* amorphous Ga-Zn oxide (Ga:Zn = 1:1), 11 O atoms (those within 4 Å of the defect) at an O vacancy (charge 0; the missing O was bonded to 4 Zn; nearest metals Zn at 1.8 Å, Zn at 1.8 Å, Zn at 1.9 Å, Zn at 3.0 Å and Ga at 3.3 Å): DFT-r2SCAN (remark: not checked against measurements; a learned potential made the glass) mean initial-state O 1s binding-energy shift (relative to the same atoms without the defect) -0.05 eV
* amorphous In-Ga-Zn-O (In:Ga:Zn = 2:1:2), 12 O atoms (those within 4 Å of the defect) at an O vacancy (charge 0; the missing O was bonded to 1 In, 1 Ga and 1 Zn; nearest metals Ga at 1.6 Å, In at 1.6 Å, Zn at 2.0 Å, In at 3.3 Å and Zn at 3.4 Å): DFT-r2SCAN (remark: not checked against measurements; a learned potential made the glass) mean initial-state O 1s binding-energy shift (relative to the same atoms without the defect) -0.04 eV
* amorphous In-Ga-Zn oxide (In:Ga:Zn = 1:1:2), 12 non-hydroxyl O atoms (those within 4 Å of the defect) at interstitial H (charge -1; as a hydroxyl; nearest metals Ga at 2.3 Å, Ga at 2.4 Å, In at 2.8 Å, In at 2.8 Å and Zn at 2.9 Å): DFT-r2SCAN (remark: not checked against measurements; a learned potential made the glass; it may ionize in a larger cell; metals trap two of the electrons, and in HSE06 such forms are almost never as stable as charge +1; includes a lasting rearrangement of the glass; without the cell's charged background, about 0.2 eV higher per unit of positive charge) mean initial-state O 1s binding-energy shift (relative to the same atoms without the defect) -0.05 eV
* amorphous In-Ga-Zn-O (In:Ga:Zn = 3:2:1), 9 non-hydroxyl O atoms (those within 4 Å of the defect) at interstitial H (charge -1; as a hydroxyl; nearest metals In at 2.4 Å, Zn at 2.4 Å, In at 2.5 Å, Ga at 2.6 Å and In at 3.1 Å): DFT-r2SCAN (remark: not checked against measurements; a learned potential made the glass; metals trap two of the electrons, and in HSE06 such forms are almost never as stable as charge +1; without the cell's charged background, about 0.2 eV higher per unit of positive charge) mean initial-state O 1s binding-energy shift (relative to the same atoms without the defect) 0.10 eV
* amorphous In-Ga-Zn-O (In:Ga:Zn = 1:3:6), 20 O atoms (those within 4 Å of the defect) at an O vacancy with one H 4.0 Å away (charge -1; as H on metal; the missing O was bonded to 2 Ga and 2 Zn; the metals nearest to the vacant site are Ga at 1.3 Å, Zn at 1.8 Å, Zn at 2.0 Å, Zn at 3.1 Å and Ga at 3.6 Å): DFT-r2SCAN (remark: not checked against measurements; a learned potential made the glass; metals trap two of the electrons, and in HSE06 such forms are almost never as stable as charge +1; includes a lasting rearrangement of the glass; without the cell's charged background, about 0.2 eV higher per unit of positive charge) mean initial-state O 1s binding-energy shift (relative to the same atoms without the defect) -0.07 eV
* amorphous In-Ga-Zn oxide (In:Ga:Zn = 1:2:1), 9 O atoms (those within 4 Å of the defect) at interstitial H (charge -1; as H on metal; nearest metals Ga at 1.6 Å, Zn at 2.6 Å, Ga at 2.8 Å, Zn at 2.9 Å and In at 3.0 Å): DFT-r2SCAN (remark: not checked against measurements; a learned potential made the glass; usually not the lowest form at this charge; includes a lasting rearrangement of the glass; without the cell's charged background, about 0.2 eV higher per unit of positive charge) mean initial-state O 1s binding-energy shift (relative to the same atoms without the defect) -0.13 eV
* amorphous In-Ga-Zn-O (In:Ga:Zn = 2:3:1), 13 non-hydroxyl O atoms (those within 4 Å of the defect) at interstitial H (charge -1; as a hydroxyl; nearest metals Zn at 2.2 Å, In at 2.4 Å, In at 2.6 Å, In at 2.8 Å and Ga at 3.3 Å): DFT-r2SCAN (remark: not checked against measurements; a learned potential made the glass; metals trap two of the electrons, and in HSE06 such forms are almost never as stable as charge +1; without the cell's charged background, about 0.2 eV higher per unit of positive charge) mean initial-state O 1s binding-energy shift (relative to the same atoms without the defect) -0.02 eV
* amorphous Ga-Zn oxide (Ga:Zn = 2:1), 11 non-hydroxyl O atoms (those within 4 Å of the defect) at interstitial H (charge +1; as a hydroxyl; nearest metals Ga at 2.3 Å, Ga at 2.5 Å, Ga at 2.5 Å, Ga at 2.7 Å and Zn at 2.8 Å): DFT-r2SCAN (remark: not checked against measurements; a learned potential made the glass; includes a lasting rearrangement of the glass; without the cell's charged background, about 0.2 eV higher per unit of positive charge) mean initial-state O 1s binding-energy shift (relative to the same atoms without the defect) 0.10 eV
* amorphous In-Ga-Zn-O (In:Ga:Zn = 1:4:1), 102 O atoms, pristine structure from quench run 3: DFT-r2SCAN (remark: not checked against measurements; a learned potential made the glass) mean initial-state O 1s binding-energy shift (of the 27 bonded to 1 In and 2 Ga, relative to the mean of all) 0.00 eV, mean initial-state O 1s binding-energy shift (of the 4 bonded to 1 In, 2 Ga and 1 Zn, relative to the mean of all) 0.33 eV, mean initial-state O 1s binding-energy shift (of the 7 bonded to 1 In, 1 Ga and 1 Zn, relative to the mean of all) -0.24 eV, mean initial-state O 1s binding-energy shift (of the 3 bonded to 1 In, 1 Ga and 2 Zn, relative to the mean of all) -0.14 eV
* amorphous In-Ga-Zn-O (In:Ga:Zn = 5:1:6), 13 O atoms (those within 4 Å of the defect) at an O vacancy (charge 0; the missing O was bonded to 3 In; nearest metals In at 1.5 Å, In at 2.2 Å, In at 2.6 Å, In at 3.5 Å and Zn at 3.5 Å): DFT-r2SCAN (remark: not checked against measurements; a learned potential made the glass; includes a lasting rearrangement of the glass) mean initial-state O 1s binding-energy shift (relative to the same atoms without the defect) 0.09 eV